Calculated properties

1. A-type La2O3, Zr–Hf defect pair (Zr_{La}–Hf_{La}), charge +1, spin 1/2, about Cs symmetry, nucleus: Hf with 6 O at 2.12 to 2.14 Å, part of the defect, 4.0 Å from the atom with the most spin: PBEsol on HSE06 geometries (remark: this charge is never the stable one) spin density integrated over the atom's Voronoi cell 0.006 electrons
2. 4H-SiC, Pt-for-Si substitution (Pt_{Si}), 4H polytype, charge -1, spin 3/2, on the hexagonal site of Si, about C3v symmetry, nucleus: Si with 4 C at 1.84 to 1.90 Å, 3.09 Å from the atom with the most spin, mean of 6 alike: PBEsol on HSE06 geometries spin density integrated over the atom's Voronoi cell 0.036 electrons
3. β-Si3N4, Ge–Ge defect pair (Ge_{Si}–Ge_{Si}), charge -1, spin 1/2, about C1 symmetry, nucleus: Si with 4 N at 1.73 to 1.74 Å, 4.51 Å from the atom with the most spin: DD-PBE0 on HSE06 geometries (remark: this charge is never the stable one) spin density integrated over the atom's Voronoi cell 0.005 electrons
4. alpha-quartz SiO2 [P3221], Ga on Si's site next to P on Si's site, charge +1, spin 1/2, about C1 symmetry, nucleus: Ga with 4 O at 1.75 to 1.92 Å, part of the defect, 1.92 Å from the atom with the most spin: DD-PBE0 on HSE06 geometries (remark: HSE06, which gave the structure, may spread the hole too far) spin density integrated over the atom's Voronoi cell -0.007 electrons
5. C-type Y2O3, Cu-for-Y substitution (Cu_{Y}), charge -1, spin 1/2, on the Y site with 6 O at a mean 2.28 Å, about C1 symmetry, nucleus: Y with 6 O at 2.24 to 2.32 Å, 3.29 Å from the atom with the most spin: PBEsol on HSE06 geometries spin density integrated over the atom's Voronoi cell -0.001 electrons
6. ZrHfO4 [Pc], Al–Al defect pair (Al_{Zr}–Al_{Zr}), polar orthorhombic phase, Hf and Zr in alternate (001) planes, charge -1, spin 1/2, about C1 symmetry, nucleus: Hf with 7 O at 2.03 to 2.32 Å, 2.21 Å from the atom with the most spin: PBEsol on HSE06 geometries (remark: this charge is never the stable one) spin density integrated over the atom's Voronoi cell -0.005 electrons
7. GaP, Ta-for-Ga substitution (Ta_{Ga}), charge 0, spin 1, about Td symmetry, nucleus: P with 4 Ga at 2.35 to 2.36 Å, 5.96 Å from the atom with the most spin, mean of 12 alike: DD-PBE0 on HSE06 geometries spin density integrated over the atom's Voronoi cell 0.005 electrons
8. HfSiO4 [I41/amd], Y–Y defect pair (Y_{Hf}–Y_{Hf}), charge 0, spin 1, about C2h symmetry, nucleus: Hf with 8 O at 2.10 to 2.30 Å, 4.14 Å from the atom with the most spin, mean of 2 alike: DD-PBE0 on HSE06 geometries spin density integrated over the atom's Voronoi cell 0.000 electrons
9. Ge, H–vacancy defect pair (H_{i}–v_{Ge}), at the measured lattice, charge 0, spin 1/2, about Cs symmetry, nucleus: Ge with 4 Ge at 2.45 to 2.47 Å, 4.17 Å from the atom with the most spin, mean of 2 alike: DD-PBE0 on HSE06 geometries (remark: probably depends on the cell's size; sensitive to the k-mesh) spin density integrated over the atom's Voronoi cell 0.035 electrons
10. monoclinic HfO2 [P21/c], In–In defect pair (In_{Hf}–In_{Hf}), charge -1, spin 1/2, about C1 symmetry, nucleus: Hf with 7 O at 2.04 to 2.27 Å, 4.78 Å from the atom with the most spin: HSE06 hybrid DFT (remark: this charge is never the stable one) spin density integrated over the atom's Voronoi cell 0.001 electrons, atomic d spin population ρd (PAW sphere) 0.001 electrons
11. monoclinic ZrO2, Pt-for-Zr substitution (Pt_{Zr}), charge -1, spin 1/2, about C1 symmetry, nucleus: Zr with 7 O at 1.99 to 2.32 Å, 3.97 Å from the atom with the most spin: PBEsol on HSE06 geometries (remark: this charge is never the stable one) spin density integrated over the atom's Voronoi cell 0.021 electrons
12. α-Al2O3 [R-3c], Y on Al's site next to Zn on Al's site, charge 0, spin 1/2, about C1 symmetry, nucleus: O with 4 Al at 1.86 to 2.00 Å, 2.48 Å from the atom with the most spin: r²SCAN on HSE06 geometries spin density integrated over the atom's Voronoi cell 0.094 electrons
13. rutile TiO2, Cr-for-Ti substitution (Cr_{Ti}), charge -1, spin 3/2, about D2h symmetry, nucleus: Ti with 6 O at 1.89 to 2.00 Å, 2.91 Å from the atom with the most spin, mean of 2 alike: DD-PBE0 on HSE06 geometries spin density integrated over the atom's Voronoi cell 0.012 electrons
14. diamond cubic Si [Fd-3m], W on Si's site, charge -1, spin 1/2, about D2d symmetry, nucleus: Si with 4 Si at 2.35 to 2.36 Å, 3.87 Å from the atom with the most spin, mean of 4 alike: DD-PBE0 on HSE06 geometries spin density integrated over the atom's Voronoi cell 0.019 electrons
15. zinc-blende SiGe, Zn-for-Si substitution (Zn_{Si}), an ordered alloy, charge -1, spin 1/2, about Cs symmetry, nucleus: Si with 4 Ge at 2.40 to 2.41 Å, 6.05 Å from the atom with the most spin, mean of 2 alike: HSE06 hybrid DFT (remark: probably depends on the cell's size) spin density integrated over the atom's Voronoi cell 0.029 electrons, s-projected spin magnetization within the atom's PAW sphere 0.001 electrons, l = 1 component of the spin population in the atom's PAW sphere 0.013 electrons, atomic d spin population ρd (PAW sphere) 0.001 electrons
16. GaAs, W interstitial (W_{i}), charge +1, spin 1/2, about C3v symmetry, nucleus: Ga with 4 As at 2.44 to 2.48 Å, 4.68 Å from the atom with the most spin, mean of 6 alike: HSE06 hybrid DFT spin density integrated over the atom's Voronoi cell 0.000 electrons, s-projected spin magnetization within the atom's PAW sphere -0.001 electrons, l = 1 component of the spin population in the atom's PAW sphere -0.002 electrons, atomic d spin population ρd (PAW sphere) 0.001 electrons